Simulation summary

Calculations on the cell's unreacted Ge-H bonds (4, held in place) around the step Ge-H* + Hf(NMe2)4 → Ge-Hf(NMe2)3* + HNMe2 on H-saturated Ge(100)-2×1 (two H per dimer, one on each Ge) (1.3 nm² surface cell) with PBEsol Born charges (remark: not checked against measurements; the product may have lower forms; rough, from few k-points) yield a ΣI_IR of their stretches (after the step, E ∥ surface normal) of 67 km/mol.
Calculations on a bilayer of α-In2Se3-type Ga2S3 (fourfold side down) sliding from AbBcA BcCaB to AbBcA CaAbC stacking (stacking notation starts at the bottom, capitals mark anions) with HSE06-D3(BJ) on r2SCAN+rVV10 geometries (remark: not checked against measurements) yield a change in the potential step ΔV = V(vacuum above) − V(vacuum below) of -12.2 mV and a 2D ferroelectric polarization (half the magnitude of the out-of-plane dipole change per area on switching) of 0.054 pC/m.
With r2SCAN+rVV10, we obtain for the 8-formula-unit BaTiO3 perovskite supercell with 1 Ge substituted for Ti (equilibrium R3m lattice, pseudocubic axes a, b, c from shortest to longest) (remark: not checked against measurements; includes local shifts around the defects) an avg. Ti polar shift ∥ a of 0.085 angstrom, an average b-axis polar displacement of titanium atoms of 0.085 angstrom and an average polar displacement of Ti along c of 0.085 angstrom.
With r2SCAN, we obtain for vacancy–hydrogen complex with two H in one V_O in low-density amorphous InGaZnO4 (5.53 g/cm³) (site average) (remark: a learned potential made the glass; not checked against measurements) a minimum one-step diffusion barrier for H hopping between metal neighbors in the 0 charge state of 0.88 eV, a lowest one-step barrier height ΔE‡ for converting a pair of M–H species to H2 (q = 0) of 1.41 eV and a lowest energy barrier for converting two metal-bonded hydrogen atoms into one metal-bonded hydrogen and a hydroxyl group in a single hop (charge state 0) of 1.54 eV.
With RPBE//r2SCAN+rVV10, we obtain for the reaction Sn* + 4 F* + CH4(g) → Sn vacancy + SnF3(CH3)(g) + HF(g) at a top Sn atom (originally bonded to 6 F) on SnF4(001) (1.65 nm² supercell) (remark: r2SCAN+rVV10 missed its lab check on which materials etch) an overall reaction energy per removed atom of 1.73 eV.
With ωB97X-D3(BJ), we obtain for gaseous TaOCl⁻ (doublet, anion of: chlorooxotantalum) a stockholder (Hirshfeld) charge on Ta of -0.13 e, a stockholder (Hirshfeld) charge on O of -0.50 e, a stockholder (Hirshfeld) charge on Cl of -0.37 e, a Hirshfeld spin on Ta of 0.99, a Hirshfeld spin on O of -0.02 and a Hirshfeld spin on Cl of 0.03.
With ωB97M-V//PBE0-D3(BJ), we obtain for the gas-phase reaction Ta(NMe2)4 → Ta(NMe2)3 + NMe2 (remark: not checked against measurements) a bond dissociation enthalpy (BDE) at 298 K of 347.5 kJ/mol, a reaction Gibbs free energy at 298 K and 1 bar of 294 kJ/mol, a reaction Gibbs free energy at 500 K and 1 bar of 256 kJ/mol and a reaction Gibbs free energy at 700 K and 1 bar of 220 kJ/mol.
With PBEsol, we obtain for the band of the bend of OH bonded to Si (mixed with the rock of CH3 bonded to Si; Si-O stretch of OH bonded to Si; 2 modes per cell) on α-cristobalite SiO2(101) with 2.4 OSiMe3 and 2.4 OH per nm² (1.6 nm² cell) (remark: not checked against measurements; one of several forms of this termination; less sure, as it couples to atoms that were held; rough, from few k-points) an infrared intensity per cell, sum of the two in-plane polarizations of 120 km/mol.
Calculations on an O atom (bonded to 4 In and 1 Zn; 2.87 Å from the defect) at interstitial H (charge -1; as H on metal; nearest metals In at 1.9 Å, In at 1.9 Å, Zn at 2.8 Å, Zn at 2.9 Å and In at 3.1 Å) in a-In-Zn-O (cation ratio In:Zn = 5:1) with HSE06 on r2SCAN geometries (remark: such values missed their lab check; a learned potential made the glass; usually not the lowest form at this charge; includes a lasting rearrangement of the glass) yield a NQCC C_Q for ¹⁷O of 1.60 MHz.
With LDA on r2SCAN+rVV10 geometries, we obtain for the 180° (100) domain wall of tetragonal PbTi0.833Zr0.167O3 (single random configuration of 180 sites) (remark: not checked against measurements; the walls aren't all flat) a domain wall energy of 180 mJ/m².
Calculations on cyclo[CH2CH2CH2CH2CH2](ads) on TiSi(210) (Si-terminated, axis convention b < c < a) with optB88-vdW//rev-vdW-DF2 (remark: the same calculation in rev-vdW-DF2 missed its lab check) yield an adsorption energy E_ads (negative = bound) of -0.63 eV and a ΔE_form (ref. CH4(g) and H2(g)) of 2.85 eV.
With r2SCAN+rVV10, we obtain for the reaction C3H9Si* + H2O → C3H10OSi + H* at a full inhibitor layer of (dimethylamino)trimethylsilane (bound by SiMe3(NMe2) + H* → SiC3H9* + C2H7N; 3.9 per nm²) on OH-terminated amorphous Ta2O5 (4.7 OH nm⁻²) (surface cell area 1.27 nm²) (remark: one patch of a glass that a learned potential made; the slab has a lower form) a Bader partial charge on the reacting Si atom in the transition-state structure of 3.02 e and a Bader partial charge on the reacting H atom in the transition-state structure of 0.66 e.
With LAK on r2SCAN geometries, we obtain for a Ga atom (bonded to 5 O; 3.13 Å from the defect) at interstitial H (charge -1; as a hydroxyl; nearest metals Zn at 2.4 Å, Zn at 2.5 Å, Zn at 2.8 Å, In at 2.9 Å and Ga at 2.9 Å) in amorphous In-Ga-Zn oxide (In:Ga:Zn = 1:3:2) (remark: such values missed their lab check; a learned potential made the glass; metals trap two of the electrons, and in HSE06 such forms are almost never as stable as charge +1; the sign means little, as η is near 1) a gallium-71 quadrupolar coupling C_Q of -14.9 MHz.
With r2SCAN+rVV10, we obtain for AlN with dual cation substitution by Zn (33.3%) and Ta (16.7%) in the layered-hexagonal (h-BN-type) phase, layers held planar (no applied stress, one SQS realization with cell contents Al24Zn16Ta8N48) (remark: not checked against measurements) a lattice constant a of 3.380 angstrom and a lattice parameter c of 4.395 angstrom.
With r2SCAN+rVV10, we obtain for (111)-oriented polar orthorhombic ZrO2 (space group Pca2_1) between short-circuited (0001)-oriented titanium electrodes (6 cation planes thick, hcp Ti strained to fit the film, single domain, polarization counted from cubic fluorite, at the interface that the polarization points toward) (remark: not checked against measurements; the electrode is strained by up to 7.4%; an electrode reconstructed; an interface reacted) an interfacial O–Ti contact density (O in the film, Ti in the electrode) of 26.3 per nm², a minimum O(film)–Ti(electrode) interatomic distance d_min of 1.98 angstrom, a ⟨d⟩ of O(film)–Ti(electrode) contacts of 2.17 angstrom, an interfacial Zr–Ti contact density (Zr in the film, Ti in the electrode) of 41.6 per nm², a minimum Zr(film)–Ti(electrode) interatomic distance d_min of 2.88 angstrom and a ⟨d⟩ of Zr(film)–Ti(electrode) contacts of 3.34 angstrom.
With LAK on r2SCAN geometries, we obtain for an O atom (bonded to 1 In and 3 Zn; 3.66 Å from the defect) at interstitial H (charge -1; as a hydroxyl; nearest metals Zn at 2.2 Å, Zn at 2.4 Å, In at 2.6 Å, In at 2.6 Å and In at 2.7 Å) in a-In-Zn-O (cation ratio In:Zn = 1:1) (remark: such values missed their lab check; a learned potential made the glass; metals trap two of the electrons, and in HSE06 such forms are almost never as stable as charge +1; includes a lasting rearrangement of the glass) a NQCC C_Q for ¹⁷O of -2.33 MHz.
Calculations on MoSi2 (I4/mmm) (C11b structure, in tension along [110], other stresses relaxed) with r2SCAN (remark: past the first instability in r2SCAN) yield a lateral strain ε_lat parallel to [001] at 27.5% axial extension of -1.6 %.
With rev-vdW-DF2//r2SCAN+rVV10, we obtain for the etch reaction LaF3(s) + 3 CH3OH(g) → La(OCH3)3(g) + 3 HF(g) of bulk LaF3 (P-3c1) (remark: only r2SCAN+rVV10 has a lab check's verdict) an overall reaction energy per removed atom of 5.81 eV.
Calculations on a 5-atom Ti cluster adsorbed on Si(111) whose top Si atoms each carry one CH3 (most stable structure located, not reacted with the substrate) with rev-vdW-DF2 (remark: the same calculation in r2SCAN+rVV10 missed its lab check; may include a change of the surface itself; rests on an intact structure that is metastable against reacting with the surface) yield an E/atom above the bulk metal of 2.46 eV, an Eb = (E_slab + n E_atom − E_cluster/slab)/n of 2.92 eV and an E_3 + E_2 − EN (adsorbed clusters, N the total number of atoms) of 3.83 eV.
Calculations on the reaction [I]* + Hf(NMe2)4 → NMe2* + [I]Hf(NMe2)3 (Hf(NMe2)4 = tetrakis(dimethylamido)hafnium) at a full inhibitor layer of iodoethane (bound by EtI → C2H4* + I* + ½ H2; 2.7 per nm²) on bare W(110) (1.48 nm² cell) with r2SCAN+rVV10 (remark: not checked against measurements; the separated products may be too high) yield a reaction energy from the separated reactants to the separated products of 0.66 eV.
Calculations on TiF4 adsorbed on Al-terminated Al3Ti(110) with RPBE//rev-vdW-DF2 (remark: the same calculation in rev-vdW-DF2 missed its lab check) yield an adsorption energy E_ads (negative = bound) of -1.24 eV and a reaction energy of formation from solid titanium, gaseous HF and gaseous H2 of -6.93 eV.
With r2SCAN, we obtain for Ni solute at the Σ9(114)[1-10] STGB in bcc Mo (Γ = 1/0.84 atoms/nm²) (remark: not checked against measurements) a surface binding energy of the solute relative to a substitutional site in bulk Mo, negative for binding, for the site inherited from the cleaved boundary of -1.50 eV.
Calculations on an O atom (bonded to W) of intact adsorbed WOCl4 on amorphous Al2O3 with a surface OH density of 7.2 nm⁻² (coverage = 0.90/nm2) with HSE06 ΔSCF on r2SCAN+rVV10 geometries (remark: not checked against measurements; one small patch, and a learned potential made the glass; the surface is metastable, as it has a lower form; a bond of the surface opens; less sure, as electrons probably drifted into a level that the hole pulls down) yield an O 1s core-level shift (CLS) from the line of O bound to W in gas-phase WOCl4 of -2.20 eV.
With scalar-relativistic r2SCAN, we obtain for an isolated Na⁰–Pd⁰ atom pair (in the lowest electronic state located) a highest occupied one-electron energy level at an internuclear separation of 0.5 Å of -4.75 eV, a highest occupied one-electron energy level at an internuclear separation of 0.6 Å of -5.48 eV, a highest occupied one-electron energy level at an internuclear separation of 0.7 Å of -4.56 eV, a highest occupied one-electron energy level at an internuclear separation of 0.8 Å of -3.62 eV, a highest occupied one-electron energy level at an internuclear separation of 0.9 Å of -3.02 eV and a highest occupied one-electron energy level at an internuclear separation of 1 Å of -2.78 eV.
With r2SCAN, we obtain for wurtzite-structure AlN containing 16.7 at.% magnesium and 16.7 at.% silicon relative to total cations ((0001) film, biaxial strain ε = -2%, one quasi-random cation arrangement in an Al32Mg8Si8N48 cell) (remark: not checked against measurements) a lattice constant a of 3.058 angstrom and a lattice parameter c of 5.047 angstrom.
With ωB97M-V//ωB97X-D3(BJ), we obtain for the gas-phase ligand exchange Ir(acac)(CO)2 + SiCl4 → IrCl(CO)2 + SiCl3OC(CH3)(CHC(CH3)(O)) (acac: acetylacetonate) (remark: not checked against measurements) a H(TS) − ΣH(isolated starting reactants) at 298 K for step 1 of 2 on the singlet path of 83.9 kJ/mol.
Calculations on an H atom (of a hydroxyl; nearest O at 1.015 and 1.56 Å; its O has Zn at 1.98 Å (which has 3 O), In at 2.21 Å (6 O), In at 2.23 Å (6 O)) at an O vacancy holding two H (charge +2; as one H on metal and a hydroxyl; the missing O was bonded to 1 In, 1 Ga and 1 Zn; nearest metals Zn at 1.7 Å, Ga at 2.0 Å, In at 2.8 Å, Zn at 3.3 Å and Zn at 3.3 Å) in amorphous In-Ga-Zn oxide (In:Ga:Zn = 5:1:6) with LAK on r2SCAN geometries (remark: such values missed their lab check, which had only other elements; a learned potential made the glass) yield a ²H NMR quadrupolar coupling parameter C_Q of 0.154 MHz and an electric-field-gradient (EFG) asymmetry η of 0.04.
With LC-ωPBE, we obtain for a Si dangling bond (backed by two Si and one Ge, a model of the Pb1 centre) near the interface of SiO2 on strained Si0.75Ge0.25(001), lattice-matched in-plane to Si (1.0 Å into the Si0.75Ge0.25 from interface 1, total charge 0, reaction: Si• + HF → Si-F + H) (remark: one path at one site in one model; an end point may not be fully relaxed; the path dips below its start; not checked against measurements) a relative energy of the initial state (zero: separated neutral dangling bond and HF gas molecule) of -0.08 eV.
Calculations on a free-standing (112) film of 8 cation layers cut from tetragonal (P42/nmc) Hf0.5Zr0.5O2 (indexed on a 3.6 × 3.6 × 5.2 Å cell, Hf and Zr in alternate planes, with 3 HCl taken up on each face per 37 Å² cell) with r2SCAN+rVV10 (remark: not checked against measurements; it may have no barrier to the lower form; only metastable) yield a surface energy (mean of both faces, relative to the crystal and free HCl at 0 K) of -0.23 J m⁻², a formation energy relative to monoclinic P21/c bulk and gas-phase HCl at 0 K of 30.5 meV per cation and an energy relative to the most stable structure found for this film of 84 meV per cation.
With transition-state theory on optB88-vdW//r2SCAN+rVV10, we obtain for bis(ethylcyclopentadienyl)ruthenium adsorbed on a full inhibitor layer of aniline (bound by aniline → C6H6N* + ½ H2; 2.0 per nm²), less one molecule per cell, on clean (0001) facet of Co (surface cell area 1.47 nm²) (remark: not checked against measurements; with estimated vibrations) an Ea(molecular desorption, 250 °C) in the Arrhenius rate law of 1.07 eV, a log10 of the rate constant for non-dissociative desorption in s⁻¹ at 150 °C of 5.4, a log10 of the rate constant for non-dissociative desorption in s⁻¹ at 250 °C of 7.9 and a log10 of the rate constant for non-dissociative desorption in s⁻¹ at 350 °C of 9.5.
Calculations on the tetragonal P42/nmc phase of HfO2 with Gd (6.25% of cation sites) and Ti (3.12% of cation sites), charge-balanced by vacancies on 1.56% of the O sublattice (no applied stress, one SQS realization with cell contents Hf29Gd2TiO63) with HSE06 (remark: not checked against measurements; the tetragonal cell is distorted, and is tetragonal only on average; 4f levels left out) yield a calculated E_gap (counting any defect levels) of 5.46 eV.
With r2SCAN+rVV10, we obtain for a gain peak (mostly the antisymmetric C-H stretch of CH3 bonded to N; the lower in wavenumber of 2 such) in the infrared difference spectrum (after less before, reacting groups only, field normal to the surface, 20 cm-1 line width) of the step SiMe3(NMe2) → SiMe3* + NMe2* on bare AlN(10-10) (0.9 nm² surface cell) (remark: the product may have lower forms) a harmonic wavenumber of 2947 cm⁻¹.